When a neutral Zn self-interstitial in As2SnZn [P3m1] (36-atom cell) is calculated with DFT-LDA, the net spin moment of the cell is 0.000 μB and the largest spin moment on one atom is 0.000 μB.

We ran r2SCAN meta-GGA on a neutral missing N atom (site 2 of 8) in GeN4Si2 [Pm] (28-atom cell) and found that its net spin moment of the cell is 1 μB and its largest spin moment on one atom is 0.202 μB.

When a neutral B self-interstitial in w-BN (36-atom cell) is calculated with DFT (PBEsol) (remark: doubtful), the net spin moment of the cell is 0.312 μB and the largest spin moment on one atom is 0.029 μB.

When Sb on the Ge site in CaGeLi2O3S [Cm] (1 in 4) is calculated with PBE+D3(BJ), the net spin moment of the cell is 1 μB and the largest spin moment on one atom is 0.356 μB.

When N on the C site (next to 3 Si and 1 V) in C6Si3Ta2V [P3m1] (4.17% N) is calculated with DFT (PBE) (remark: doubtful), the net spin moment of the cell is 1.181 μB.

We ran DFT-LDA on Pb substituting for Sb in SbVS4 [P-6m2] (1 in 4) (remark: doubtful) and found that its net spin moment of the cell is 1.101 μB.

We ran DFT-LDA on a neutral Mo-on-Te antisite (site 3 of 3) in MoSeTe3V [P3m1] (24-atom cell) (remark: doubtful) and found that its net spin moment of the cell is 3.149 μB.

We ran DFT-LDA on vanadium on the Mo site in a sheet of MoS2Te2W (under +2.4% of biaxial strain in its plane, 25% V) (remark: doubtful: the moment doesn't fit the electron count, so bands are partly filled on this k-mesh) and found that its net spin moment of the cell is 0.647 μB and its largest spin moment on one atom is 0.220 μB.

We ran revTPSS on a neutral Al-on-Sb antisite in Al2SbP [P-4m2] (32-atom cell) and found that its net spin moment of the cell is 1.976 μB and its largest spin moment on one atom is 0.143 μB.

We ran DFT (PBE) on a neutral missing O atom (site 1 of 6) in monoclinic O3W [P2_1/c] (32-atom cell) (remark: doubtful) and found that its net spin moment of the cell is 0.432 μB and its largest spin moment on one atom is 0.108 μB.

We ran DFT (PBEsol) on Ta on the W site in ordered W0.5Mo0.5O3 [P2_1] (1 in 4) (remark: doubtful) and found that its net spin moment of the cell is 0.398 μB and its largest spin moment on one atom is 0.044 μB.

When a neutral Ga-on-P antisite in GaP [R-3m] (28-atom cell) is calculated with DFT (PBE) (remark: doubtful), the net spin moment of the cell is 0.104 μB and the largest spin moment on one atom is 0.014 μB.

When Ca on the In site in F4InNa [R-3m] (1 in 4) is calculated with DFT-LDA (remark: doubtful: a missing or small moment may come from starting with too little spin, or none), the net spin moment of the cell is 0.000 μB and the largest spin moment on one atom is 0.000 μB.

We ran DFT (PBEsol) on a neutral missing As atom (next to 1 Ga and 3 In) in Al2As5Ga2In [Cm] (30-atom cell) (remark: doubtful) and found that its net spin moment of the cell is 0.098 μB and its largest spin moment on one atom is 0.013 μB.

We ran r2SCAN meta-GGA on Mg on the Si site (site 2 of 6) in ordered Sn0.25Si0.75 [R3m] (1 in 24) (remark: doubtful) and found that its net spin moment of the cell is 0.296 μB and its largest spin moment on one atom is 0.031 μB.

When C on the N site (site 2 of 2) in beta-N4Si3 [P6_3/m] (1 in 16) is calculated with DFT (PBEsol), the net spin moment of the cell is 1 μB and the largest spin moment on one atom is 0.227 μB.

We ran DFT (PBEsol) on C on the N site (site 3 of 3) in In3N6ScY2 [C2] (16.7% C) (remark: doubtful: the moment doesn't fit the electron count, so bands are partly filled on this k-mesh) and found that its net spin moment of the cell is 0.888 μB and its largest spin moment on one atom is 0.236 μB.

We ran PBE+D3 on a neutral H self-interstitial in HNa [I4/mmm] (under +0.5% of biaxial strain in the (001) plane, 32-atom cell) and found that its net spin moment of the cell is 1 μB and its largest spin moment on one atom is 0.094 μB.

When a neutral missing Sr atom in O6Sr2TiZr [I4/m] (40-atom cell) is calculated with r2SCAN+D3(BJ)-ATM, the net spin moment of the cell is 2 μB and the largest spin moment on one atom is 0.108 μB.

When a neutral missing Cl atom (6-fold site) in Cl8Li6Zn [Fm-3m] (30-atom cell) is calculated with PBEsol+D3, the net spin moment of the cell is 0.979 μB and the largest spin moment on one atom is 0.014 μB.

When Ge on the Al site in WZ AlAs (1 in 24) is calculated with DFT (PBEsol) (remark: doubtful), the net spin moment of the cell is 0.224 μB and the largest spin moment on one atom is 0.026 μB.

When a neutral missing Mg atom in half-Heusler AsLiMg (48-atom cell) is calculated with r2SCAN meta-GGA (remark: doubtful: the moment doesn't fit the electron count, so bands are partly filled on this k-mesh), the net spin moment of the cell is 0.885 μB and the largest spin moment on one atom is 0.063 μB.

When Ge substituting for B in a sheet of BSb (1 in 16) is calculated with DFT (PBEsol), the net spin moment of the cell is 1 μB and the largest spin moment on one atom is 0.095 μB.

When B on the C site (site 1 of 6) in C6Si5Ti [P3m1] (16.7% B) is calculated with DFT-LDA, the net spin moment of the cell is 1 μB and the largest spin moment on one atom is 0.353 μB.

When a neutral N interstitial in Ga5ScN6 [R3] (24-atom cell) is calculated with DFT (PBE), the net spin moment of the cell is 1 μB and the largest spin moment on one atom is 0.672 μB.

We ran DFT (PBEsol) on Al on the Zn site (next to 4 Se) in Mg2SSe3Zn2 [P3m1] (25% Al) (remark: doubtful) and found that its net spin moment of the cell is 0.218 μB and its largest spin moment on one atom is 0.027 μB.

When a neutral missing Ga atom (site 1 of 4) in AlGa4InSb6 [P3m1] (36-atom cell) is calculated with r2SCAN meta-GGA (remark: doubtful: the moment doesn't fit the electron count, so bands are partly filled on this k-mesh), the net spin moment of the cell is 0.792 μB and the largest spin moment on one atom is 0.098 μB.

When Pb on the In site in a sheet of GaInSSe (1 in 9) is calculated with DFT (PBEsol) (remark: doubtful: the moment doesn't fit the electron count, so bands are partly filled on this k-mesh), the net spin moment of the cell is 0.500 μB and the largest spin moment on one atom is 0.072 μB.

When a neutral Bi-on-Te antisite (next to 3 Ge) in a sheet of Bi2GeTe4 (under +1% of biaxial strain in its plane, 28-atom cell) is calculated with vdW-DF-C09 (remark: doubtful), the net spin moment of the cell is 0.266 μB and the largest spin moment on one atom is 0.064 μB.

When Sn substituting for Al (site 2 of 3) in HAl5O8 [P63mc] (1 in 10) is calculated with AM05 (remark: doubtful), the net spin moment of the cell is 0.125 μB and the largest spin moment on one atom is 0.047 μB.

When Sn on the Ge site in CoGeMgO4 [Imma] (1 in 4) is calculated with r2SCAN meta-GGA, the net spin moment of the cell is 0.000 μB and the largest spin moment on one atom is 2.434 μB.

We ran AM05 on Cu substituting for Mn in cubic CsMnF3 [Pm-3m] (1 in 6) and found that its net spin moment of the cell is 4 μB and its largest spin moment on one atom is 4.559 μB.